Computed values

Calculations on Mg2OF2 (P-3m1) with r2SCAN meta-GGA yield a ρ of 3.21 g cm⁻³, a decomposition energy (negative if stable) of 80 meV per atom and an E_coh of 5.01 eV/atom.
Calculations on nickel disulfide (P-4m2) with r2SCAN, from the optical spectrum yield a plasma frequency of the conduction electrons of 5.14 eV.
Calculations on ordered InSe₀.₅S₀.₅ (R-3m) (temperature: 300) with PET-OMAD, anharmonic (SCPH), static frequency at 300 K (on a structure that the potential relaxed and DFT didn't) yield a static-limit frequency of the softest q = 0 optical phonon at room temperature from SCPH with a machine-learned force field of 51 1/cm.
With r2SCAN meta-GGA, we obtain for Zr6CoAl2 (P-62m) a ΔHf of -0.3 eV/atom.
Calculations on Rb₂ScReO₆ (Fm-3m) with r2SCAN meta-GGA yield a volume per atom of 13 Å³ per atom.
Measurements on Ti3O5 (high-temperature monoclinic (anosovite-like), C2/m) find a density of 4.11 g/cm³ (298 K, X-ray density, metastable at room temperature). Measurements on Ti3O5 (monoclinic, C2/m) find a cohesive energy of 6.5978 eV per atom (0 K). Calculations on Ti3O5 (C2/m) with r2SCAN+rVV10 yield a ρ of 4.40 g cm⁻³, a decomposition energy (negative if stable) of 30 meV per atom, an E_coh of 6.89 eV/atom and a DOS(EF) of 0.36 per eV per atom.
With r2SCAN+rVV10, we obtain for Li₅Ir₂PdPt₂ (Amm2) a ΔHf of -0.4 eV/atom.
With r2SCAN meta-GGA, we obtain for Ca₂YS₃ (P-3m1) a volume per atom of 22 Å³ per atom.